{"formula": "LiEu2(CN2)I3", "sg": "Fd-3m", "xc": "r2SCAN + spin-orbit coupling", "magnetic polarization J (spin only) [T]": 0.74}
{"formula": "Pt₇Sn₃", "sg": "No. 12", "case": "119Sn Mössbauer spectrum", "xc": "r²SCAN", "mean isomer shift δ with respect to CaSnO₃ or SnO₂ [mm/s]": 1.50}